DFT results

Calculations on SnGe<sub>2</sub>SiO<sub>8</sub> in Cmmm (ε_[010] = +1.6%, uniaxial) with r²SCAN yield a theoretical E<sub>g</sub> (direct) of 2.550 eV.